DFT results

Q: What does DFT (LDA) give for B1 HNa (-1% biaxial strain in the (001) plane)?
A: The lowest ω_opt(Γ) (< 0 if imaginary) is 531.5 cm⁻¹ and the mean electronic dielectric constant ε_∞ is 3.341.

Task: estimate the TPSS result for Ag4Cd2MgSn (space group R-3m, No. 166) (-0.5% uniaxial strain along [0001]).
Answer: electronic DOS in a window of about ±0.2 eV centered on the Fermi energy 0.267 states/eV per atom

Task: estimate the DFT-PBEsol result for GeO8SiZr2 (space group I-4, No. 82) (+3% biaxial strain in the (110) plane).
Answer: V/N 10.5 A^3/atom

Task: estimate the PW91 result for a free-standing 2D crystal of Mo3SSe5 (-0.75% biaxial strain in its plane).
Answer: elastic strain energy 1.718 meV per atom and mean in-plane 2D stress (positive = tensile) -1.081 N/m